Computed values

Calculations on cubic CoCl (Fm3̄m, #225) (start: r²SCAN) with DFT (r2SCAN) yield a band gap of the r2SCAN run from which G0W0 starts of 1.24 eV. With DFT (r2SCAN), we obtain for rhodochrosite (MnCO₃) (R3̄c, #167) a band gap of the r2SCAN run from which G0W0 starts of 3.50 eV. With DFT (r2SCAN), we obtain for CrO (Cmcm) (start: r²SCAN) a band gap of the r2SCAN run from which G0W0 starts of 1.21 eV.